Simulation summary

With r2SCAN+rVV10, we obtain for ordered Ge₀.₁₂₅Si₀.₈₇₅ (P2₁, No. 4) a magnetic moment per atom of 0.00 μB per atom. Calculations on MgNiTe (F4̄3m, No. 216) with HSE yield a computed band gap of 0.00 eV. With r2SCAN+rVV10, we obtain for Cl₄MgS₅ (P1, No. 1) a formation energy of -0.69 eV per atom. With r²SCAN, we obtain for BO₃Tl (R3̄c, No. 167) a formation energy of -1.70 eV per atom. With the study of a defect in HSE06 (in r2SCAN+rVV10's lattice), we obtain for a Cl_S center in Lu₂S₂Se (P3₁21, No. 152) a chlorine donor binding energy below the conduction band edge with the HSE06 hybrid functional of 0.12 eV and a HSE06 depth of the defect's deepest level from the nearer band edge of 0.12 eV. Calculations on BrC₉ClMg₁₀N₁₈ (P3m1, No. 156) with r2SCAN+rVV10 yield a formation energy of -0.86 eV per atom. Calculations on MnMo₄O₈Zn (F4̄3m, No. 216) with r2SCAN+U yield a volumetric mass density of 6.10 g/cm3 and an E_hull (compound itself excluded from the hull) of 2 meV/atom. Calculations on Ga₂Hg₃S₆ (P2₁, No. 4) (non-spin-polarized) with r²SCAN yield a volumetric mass density of 5.93 g/cm3. Calculations on Ga₃Ta (P6/mmm, No. 191) with r²SCAN yield a formation energy of -0.10 eV per atom. Calculations on a (111) slab of Cd₆Sb₂Te₄Zn (C2, No. 5) with r2SCAN+rVV10 (remark: perhaps lowered by a distortion) yield a specific surface energy of 0.49 J/m^2. Calculations on a Hᵢ center in Al₂As₄BeSn (I4̄2m, No. 121) with r2SCAN+rVV10 yield an effective volume of one added hydrogen atom of 6.5 Å^3 and a net cell magnetic moment change ΔM for one added H atom of 0.00 μB. With HSEsol, we obtain for Cs7LiPt4Br8Cl16 (Cmm2) a volume of 31.0 Å3/atom. Calculations on Os35Cu (P-6m2) (no spin) with r²SCAN yield a formation energy of 0.03 eV per atom. Calculations on Ba16Sr7PtU8O48 (I4/mmm) with HSE yield a formation energy of -3.07 eV per atom. With r²SCAN, we obtain for NaLiTlMgSbSe4 (R3m) a modulus of elasticity in shear of 18 GPa and an elastic modulus (E) of 46 GPa. Calculations on Li7BiSe2 (I4/mmm) with r²SCAN yield a formation energy of -1.08 eV per atom. Calculations on a (102) slab of AgTe (Pmmn, No. 59) with r2SCAN+D4 yield a WF of 4.52 eV. Calculations on Co₃Fe₂Hf (P3̄m1, No. 164) with r²SCAN yield a volumetric mass density of 9.99 g/cm3, an E_hull (compound itself excluded from the hull) of 88 meV/atom, an E_coh per atom of 5.17 eV per atom and a density of states at the Fermi energy of 0.33 per eV per atom. With r²SCAN, we obtain for AuGa₁₆Os₆Sc₆ (Fm3̄m, No. 225) a magnetic moment per atom of 0.00 μB per atom. Calculations on BaO₉Si₄ (C2/m, No. 12) with r²SCAN yield a modulus of elasticity in shear of 34 GPa and an elastic modulus (E) of 81 GPa. With r²SCAN, we obtain for Al₃B₃BaO₁₀ (P2₁3, No. 198) a volumetric mass density of 2.91 g/cm3 and an E_coh per atom of 6.49 eV per atom. With r2SCAN+U, we obtain for AlO₃₂Ti₁₅ (Amm2, No. 38) (remark: the magnetic order is undecided) a magnetic moment per atom of 0.02 μB per atom. Calculations on As₇Ga₁₃P₇Sb (R3, No. 146) with HSE yield a bandgap calculated with spin–orbit coupling (SOC) of 0.63 eV, a volumetric mass density of 4.72 g/cm3 and an E_hull (compound itself excluded from the hull) of 90 meV/atom. Calculations on O₂Se (Pbcm, No. 57) with r2SCAN+rVV10 yield an E_hull (compound itself excluded from the hull) of 32 meV/atom. With r²SCAN, we obtain for Ag₂Au₅CuPt₄ (Amm2, No. 38) a magnetic moment per atom of 0.00 μB per atom. Calculations on Cu2ZnSnSe2S2 (Fmm2) with r²SCAN yield a volume of 21.4 Å3/atom. Calculations on Ag16Cu8SbO4(PO4)7 (P1) with r²SCAN yield a volumetric mass density of 6.17 g/cm3, an E_hull (compound itself excluded from the hull) of 92 meV/atom and an E_coh per atom of 4.21 eV per atom. With r²SCAN, we obtain for Al₂GeMgP₄ (I4̄, No. 82) a volumetric mass density of 2.69 g/cm3, an E_hull (compound itself excluded from the hull) of 31 meV/atom and an E_coh per atom of 3.84 eV per atom. With GW (G0W0@r2SCAN), we obtain for CsPbRbS₃ (P1̄, No. 2) (start: r²SCAN) a computed band gap of 3.17 eV. With r²SCAN, we obtain for Hf3SnO8 (P2) a volumetric mass density of 8.91 g/cm3, an E_hull (compound itself excluded from the hull) of 37 meV/atom and an E_coh per atom of 7.05 eV per atom. Calculations on B₆Co₈Fe₃Ni₁₂ (Fm3̄m, No. 225) with r²SCAN yield a volume of 9.6 Å3/atom. With r2SCAN+rVV10, we obtain for a (101) slab of CaMgS₄Sn (Pmc2₁, No. 26) a specific surface energy of 0.83 J/m^2.